Computed values

Q: What does DFT-PBEsol give for rhombohedral LuAlH<sub>6</sub> (space group R-3m, #166)?
A: The ΔH<sub>f</sub> is -0.28 eV per atom.

Q: What does hybrid DFT (HSE06) give for tetragonal FePdAl<sub>2</sub> (space group P4/mmm, #123)?
A: The ΔH<sub>f</sub> is -0.51 eV per atom.

Q: What does DFT-PBEsol give for orthorhombic Cu<sub>2</sub>Ge<sub>2</sub>SSe<sub>3</sub> (space group Cmmm, #65)?
A: The ΔH<sub>f</sub> is -0.13 eV per atom.

Task: estimate the rVV10 result for rhombohedral SbBTe (space group R-3m, #166).
Answer: ΔH<sub>f</sub> 0.56 eV per atom

Task: estimate the hybrid DFT (HSE06) result for cubic Sc<sub>2</sub>RuPt (space group Fm-3m, #225) (remark: doubtful: it includes the strain energy of another functional's geometry).
Answer: ΔH<sub>f</sub> -1.15 eV per atom

Q: What does r²SCAN+rVV10 give for orthorhombic IrCo<sub>2</sub>Cu<sub>2</sub>Al (space group Imm2, #44) (remark: doubtful: it includes the strain energy of another functional's geometry)?
A: The ΔH<sub>f</sub> is 0.03 eV per atom.

Q: What does DFT-PBEsol give for trigonal BaMnWO<sub>6</sub> (space group P312, #149)?
A: The ΔH<sub>f</sub> is -2.37 eV per atom.

Q: What does DFT (r2SCAN) give for tetragonal Tl<sub>2</sub>TaSCl<sub>5</sub> (space group I4mm, #107)?
A: The ΔH<sub>f</sub> is -1.37 eV per atom.

Task: estimate the hybrid DFT (HSE06) result for orthorhombic MnGa<sub>2</sub>SbO<sub>8</sub> (space group Cmmm, #65).
Answer: ΔH<sub>f</sub> -1.49 eV per atom

Task: estimate the LAK result for hexagonal ZnWN<sub>2</sub> (space group P6<sub>3</sub>mc, #186) (remark: doubtful: it includes the strain energy of another functional's geometry).
Answer: ΔH<sub>f</sub> -0.39 eV per atom

Task: estimate the HSE06+D3(BJ) result for tetragonal NaMnAs (space group P4/nmm, #129) (remark: not the ground state; doubtful: it includes the strain energy of another functional's geometry).
Answer: ΔH<sub>f</sub> -0.34 eV per atom

Q: What does rMS-RPBEl give for TaNbPt8 (space group Cmmm) (remark: doubtful: it includes the strain energy of another functional's geometry)?
A: The ΔH<sub>f</sub> is -0.36 eV per atom.

Q: What does DFT-PBEsol give for Ga3N2Sb (space group R3)?
A: The ΔH<sub>f</sub> is -0.04 eV per atom.

Task: estimate the DFT (r2SCAN) result for orthorhombic Mn<sub>2</sub>ReAl<sub>5</sub> (space group Amm2, #38) (remark: doubtful: it includes the strain energy of another functional's geometry).
Answer: ΔH<sub>f</sub> -0.24 eV per atom

Task: estimate the hybrid DFT (HSE06) result for rhombohedral Cd<sub>2</sub>Mg<sub>5</sub>S<sub>4</sub>Se<sub>3</sub> (space group R3m, #160) (remark: doubtful: it includes the strain energy of another functional's geometry).
Answer: ΔH<sub>f</sub> -1.27 eV per atom

Task: estimate the WC result for tetragonal CuCdHgGaSe<sub>4</sub> (space group I-4, #82) (remark: doubtful: it includes the strain energy of another functional's geometry).
Answer: ΔH<sub>f</sub> -0.41 eV per atom

Q: What does TM give for tetragonal Ca<sub>2</sub>Cu<sub>3</sub>AlGe<sub>4</sub> (space group P-4m2, #115) (remark: doubtful: it includes the strain energy of another functional's geometry)?
A: The ΔH<sub>f</sub> is -0.42 eV per atom.

Task: estimate the hybrid DFT (HSE06) result for monoclinic ZrNb<sub>4</sub> (space group C2/m, #12).
Answer: ΔH<sub>f</sub> 0.08 eV per atom

Task: estimate the DFT (r2SCAN) result for monoclinic HfZr<sub>2</sub>MoN<sub>4</sub> (space group C2, #5).
Answer: ΔH<sub>f</sub> -1.52 eV per atom

Task: estimate the RPA@r²SCAN result for rhombohedral AuAlS<sub>2</sub> (space group R3m, #160).
Answer: ΔH<sub>f</sub> -0.78 eV per atom

Q: What does DFT (r2SCAN) give for GeSb3 (space group R-3m)?
A: The ΔH<sub>f</sub> is 0.11 eV per atom.

Q: What does DFT (r2SCAN) give for orthorhombic Sr<sub>5</sub>Se<sub>2</sub>S<sub>2</sub>Te (space group Immm, #71)?
A: The ΔH<sub>f</sub> is -2.31 eV per atom.

Task: estimate the rev-vdW-DF2 result for TaW2ReS8 (space group Cm).
Answer: ΔH<sub>f</sub> -0.90 eV per atom

Q: What does RPA@PBEsol give for trigonal Co<sub>2</sub>Si<sub>3</sub> (space group P-3m1, #164) (remark: doubtful: it includes the strain energy of another functional's geometry)?
A: The ΔH<sub>f</sub> is -0.31 eV per atom.

Q: What does PBEsol+D3 give for orthorhombic In<sub>2</sub>AlGaP<sub>2</sub>As<sub>2</sub> (space group Ima2, #46) (remark: doubtful: it includes the strain energy of another functional's geometry)?
A: The ΔH<sub>f</sub> is -0.29 eV per atom.

Q: What does hybrid DFT (HSE06) give for MgV3N (space group Pm-3m) (remark: doubtful: it includes the strain energy of another functional's geometry)?
A: The ΔH<sub>f</sub> is -0.46 eV per atom.

Q: What does DFT (r2SCAN) give for tetragonal Np<sub>2</sub>Rh<sub>2</sub>Sn (space group P4/mbm, #127)?
A: The ΔH<sub>f</sub> is -0.72 eV per atom.

Q: What does SevenNet-0 (machine-learned potential) give for tetragonal Li<sub>3</sub>PO<sub>4</sub> (space group I-42m, #121)?
A: The ΔH<sub>f</sub> is -2.42 eV per atom.
As measured, Li3PO4 (orthorhombic) has a formation enthalpy of -2092 kJ/mol.

Task: estimate the WC result for cubic AuIF<sub>6</sub> (space group Fm-3m, #225) (remark: doubtful: it includes the strain energy of another functional's geometry).
Answer: ΔH<sub>f</sub> -1.21 eV per atom

Task: estimate the RPA@r²SCAN result for Ta2VW3 (space group P4/mmm).
Answer: ΔH<sub>f</sub> -0.05 eV per atom

Task: estimate the DFT-PBEsol result for HgZn3S2Se2 (space group Pmm2).
Answer: ΔH<sub>f</sub> -0.59 eV per atom

Q: What does DFT (r2SCAN) give for monoclinic NaHg<sub>2</sub>GaSe<sub>3</sub>S (space group Cm, #8)?
A: The ΔH<sub>f</sub> is -0.63 eV per atom.